1. Sc3GdO6 (P212121, no. 19): r2SCAN (remark: the magnetic order is undecided) magnetic moment 0.70 μB/atom
2. IrTaSi (Pnma, no. 62): r²SCAN+rVV10 magnetic moment 0.00 μB/atom
3. IrNa2SiO6 (P21/c, no. 14): HSE06 magnetic moment 0.00 μB/atom
4. Cu3BaSbO5 (P2221, no. 17): r2SCAN magnetic moment 0.00 μB/atom
5. LaCoHf2N4 (C2/m): r2SCAN (remark: the magnetic order is undecided) magnetic moment 0.00 μB/atom
6. VTi2N4 (Fd-3m, no. 227): r2SCAN magnetic moment 0.00 μB/atom
7. Al2W3N6 (Cmcm): r2SCAN magnetic moment 0.00 μB/atom
8. Ag2NbO3 (Pma2): r²SCAN+rVV10 magnetic moment 0.00 μB/atom
9. PtSi2O6 (C2/c): r2SCAN magnetic moment 0.00 μB/atom
10. PbGe2O6 (Pbcn, no. 60): r2SCAN magnetic moment 0.00 μB/atom
11. BiMoSbSe5 (P1): r²SCAN+rVV10 magnetic moment 0.00 μB/atom
12. HfZnN (Pmma, no. 51): r2SCAN magnetic moment 0.00 μB/atom